At the DFT (PBEsol) level, BiK₂O₄Sb (space group C2) shows a m_e* of 0.63 m_0.

According to r2SCAN meta-GGA, AsBiPbS₅ (space group P1̄) has a m_e* of 1.14 m_0.

According to HSE06+D3(BJ), C₄H₆Cl₁₀Si₄ (space group P1̄) has a m_e* of 0.78 m_0.

At the DFT (PBEsol) level, C₄Ga₄Si (space group P6₃mc) (biaxial ε_∥ = +1.5%, (0001) plane) shows a m_e* of 0.26 m_0.

At the rev-vdW-DF2 level, Sn5Ge3O8 (space group P4mm) (-2.4% biaxial strain in the (001) plane) shows a m_e* of 0.28 m_0.

According to DFT (PBEsol), NaLa2TaO6 (space group P21/c) (+3% shear strain between [010] and [001]) (remark: doubtful) has a m_e* of 2.46 m_0.

At the r²SCAN+rVV10 level, CdS₄Sn₃ (space group P4̄3m) (remark: doubtful: the gap is so narrow that the bands may be inverted) shows a m_e* of 0.34 m_0.

At the r2SCAN meta-GGA level, Al7P5As2 (space group I-4m2) (remark: doubtful) shows a m_e* of 0.43 m_0.